Task: estimate the DFT-PBEsol result for Ni2CuZn2Si in P4/mmm.
Answer: bulk modulus B0 164 GPa

Task: estimate the DFT-r2SCAN result for an interstitial H atom (H_i) in Mg6HgIn in #187.
Answer: binding energy of an extra hydrogen atom to the host lattice -0.11 eV, excess volume of the cell with one added H atom over the pristine cell -0.8 Å³ and change in total magnetization of the cell upon insertion of one H atom 0.00 μB

Q: What does r2SCAN0 give for Ba35MgO36 in P3m1?
A: The atomic volume is 20.2 A^3/atom.

Task: estimate the r2SCAN+rVV10 result for CsTlCaSi4O10 in P-1.
Answer: bulk modulus B0 40 GPa

Task: estimate the DFT-r2SCAN result for FeNiBeSi in #216.
Answer: magnetic moment per atom 0.00 μ_B/atom

Task: estimate the DFT-r2SCAN result for the (110) surface plane of Ag2Te2O7 in #74.
Answer: surface energy 0.81 J m-2

Q: What does r2SCAN+rVV10 give for CsTaSe3 in #186?
A: The ΔHf is -1.17 eV/atom.

Q: What does r2SCAN+rVV10 give for MoZn4In8Sn3Sb15O in Pm?
A: The ΔHf is -0.10 eV/atom.

Q: What does HSEsol give for Ba23ZnSb8(BO3)8 in #156?
A: The ΔHf is -2.42 eV/atom.

Task: estimate the DFT-r2SCAN result for cubic Laves phase CaPt2.
Answer: shear modulus of elasticity 64 GPa and E 169 GPa

Task: estimate the r2SCAN+rVV10 result for the (0001) surface plane of Sb7Te in #156.
Answer: surface energy 0.21 J m-2

Task: estimate the DFT-r2SCAN result for CeIn5(BO3)6 in #147.
Answer: ΔHf -2.45 eV/atom

Q: What does DFT-r2SCAN give for Nb3Se4 in P63/m?
A: The magnetic moment per atom is 0.00 μ_B/atom.

Q: What does DFT-r2SCAN give for the (115) surface of SrLa2Ga2O7 in Ama2?
A: The surface energy is 1.30 J m-2.

Task: estimate the the study of doping limits (r2SCAN, against HSE06's band edges) result for Cs4La3YSe8 in R-3m.
Answer: p-type dopability limit above the valence band edge 0.00 eV and n-type doping limit below the CBM -0.58 eV

Task: estimate the r2SCAN+rVV10 result for Y5Ta2O12 in #12.
Answer: shear modulus of elasticity 75 GPa and E 195 GPa